First-principles data

Calculations on Ga3Se (space group No. 166) with r²SCAN+rVV10 yield a ρ_calc of 6.11 g/cm³, an energy relative to competing phases of 203 meV per atom, a cohesive energy of the solid of 3.08 eV per atom and a DOS(E_F) of 0.32 per eV per atom.